Simulation summary

At the DFT (r2SCAN) level, tetragonal Pd<sub>9</sub>PtCu<sub>2</sub> in P4/mmm, No. 123 shows a J<sub>s</sub> of 0.12 T and a spin polarisation at the Fermi level of -22 %. According to DFT (r2SCAN), rhombohedral Na<sub>4</sub>Np<sub>3</sub>PuS<sub>8</sub> in R-3m, No. 166 has a J<sub>s</sub> of 0.52 T. According to r2SCAN+rVV10, cubic Rb<sub>2</sub>LiNpCl<sub>6</sub> in Fm-3m, No. 225 has a J<sub>s</sub> of 0.16 T. At the DFT (r2SCAN) level, orthorhombic LaY<sub>3</sub>Ga<sub>2</sub> in Pmc2<sub>1</sub>, No. 26 shows a J<sub>s</sub> of 0.14 T and a spin polarisation at the Fermi level of 94 %. According to r2SCAN+U, triclinic CaFe<sub>2</sub>NpO<sub>6</sub> in P1, No. 1 has a J<sub>s</sub> of 0.091 T. According to DFT (r2SCAN), YFe2 in I41/amd has a J<sub>s</sub> of 0.87 T and a spin polarisation at the Fermi level of -64 %. Measurements on YFe2 (Fd-3m) find a saturation moment per atom of 0.97 μB. According to DFT (r2SCAN), CrCoB in Fmmm has a J<sub>s</sub> of 0.43 T and a spin polarisation at the Fermi level of 29 %. At the DFT (r2SCAN) level, tetragonal Hf<sub>3</sub>Mn<sub>2</sub>Ir in P4/mmm, No. 123 shows a J<sub>s</sub> of 0.078 T and a spin polarisation at the Fermi level of -68 %. According to r2SCAN+U, triclinic CuNi<sub>2</sub>Ti<sub>3</sub>(PO<sub>4</sub>)<sub>6</sub> in P1, No. 1 has a J<sub>s</sub> of 0.14 T. At the DFT (r2SCAN) level, trigonal Ce<sub>2</sub>ONS in P3m1, No. 156 shows a J<sub>s</sub> of 0.13 T and a spin polarisation at the Fermi level of 100 %. At the DFT (r2SCAN) level, Ni2Pt in C2/m shows a J<sub>s</sub> of 0.62 T and a spin polarisation at the Fermi level of -74 %. At the DFT (r2SCAN) level, monoclinic K<sub>3</sub>Ca(AsO<sub>4</sub>)<sub>2</sub> in C2/m, No. 12 shows a J<sub>s</sub> of 0.052 T. According to r2SCAN+U, orthorhombic Cu<sub>3</sub>CoO<sub>6</sub> in Cmmm, No. 65 has a J<sub>s</sub> of 0.14 T and a spin polarisation at the Fermi level of 25 %. At the r2SCAN+U level, monoclinic Ca<sub>2</sub>MnIrO<sub>6</sub> in P2<sub>1</sub>/c, No. 14 shows a J<sub>s</sub> of 0.21 T and a spin polarisation at the Fermi level of 100 %. According to DFT (r2SCAN), RaVS3 in Cmc21 has a J<sub>s</sub> of 0.096 T. According to DFT (r2SCAN), monoclinic Co<sub>2</sub>VSe<sub>4</sub> in C2/m, No. 12 has a J<sub>s</sub> of 0.28 T and a spin polarisation at the Fermi level of 99 %. At the DFT (r2SCAN) level, tetragonal FeRh<sub>2</sub>Pt<sub>6</sub> in P4<sub>2</sub>/mnm, No. 136 shows a J<sub>s</sub> of 0.52 T and a spin polarisation at the Fermi level of 12 %. According to DFT (r2SCAN), TaNbVRh in P4mm has a J<sub>s</sub> of 0.057 T and a spin polarisation at the Fermi level of 2 %. According to DFT (r2SCAN), ScNi5 in P6/mmm has a J<sub>s</sub> of 0.30 T and a spin polarisation at the Fermi level of -51 %. According to DFT (r2SCAN), rhombohedral Pu<sub>2</sub>BrF<sub>4</sub> in R-3m, No. 166 has a J<sub>s</sub> of 1.06 T and a spin polarisation at the Fermi level of 100 %. At the DFT (r2SCAN) level, FeCuGe in P4/nmm shows a J<sub>s</sub> of 0.67 T and a spin polarisation at the Fermi level of -13 %. According to r2SCAN+rVV10, rhombohedral Tl<sub>2</sub>HgNpI<sub>6</sub> in R3, No. 146 has a J<sub>s</sub> of 0.075 T. According to DFT (r2SCAN), monoclinic Pd<sub>5</sub>Pt<sub>2</sub> in C2/m, No. 12 has a J<sub>s</sub> of 0.32 T and a spin polarisation at the Fermi level of -43 %. According to DFT (r2SCAN), Rb6IrF12 in R-3 has a J<sub>s</sub> of 0.075 T.